First-principles data

| crystal | space group | case | functional | remark | equilibrium vacancy-mechanism diffusion activation energy Q, measured from its lowest-energy site [eV] |
|---|---|---|---|---|---|
| Re | P63/mmc | dissolved Zn | r2SCAN | this method missed its lab check on differences between solutes | 4.88 |
| Ti | P63/mmc | solute La atoms | PBEsol on r2SCAN geometries | the same calculation in r2SCAN missed its lab check on differences between solutes | 2.30 |
| Nb | Im-3m | solute Ir atoms | optB86b-vdW on r2SCAN geometries | the same calculation in r2SCAN missed its lab check on differences between solutes | 4.43 |
| Mo | Im-3m | dissolved Sc | RPBE on r2SCAN geometries | the same calculation in r2SCAN missed its lab check on differences between solutes | 3.95 |
| Zr | P63/mmc | solute Pt atoms | r2SCAN | this method missed its lab check on differences between solutes | 3.05 |
| W | Pm-3n | solute V atoms | RPBE on r2SCAN geometries | the same calculation in r2SCAN missed its lab check on differences between solutes | 6.18 |
| Hf | P63/mmc | solute Ni atoms | PBEsol on r2SCAN geometries | the same calculation in r2SCAN missed its lab check on differences between solutes | 2.97 |
| Au | Fm-3m | solute La atoms | r2SCAN | this method missed its lab check on differences between solutes | 0.41 |
| Ag | Fm-3m | solute Bi atoms | r2SCAN | this method missed its lab check on differences between solutes | 1.23 |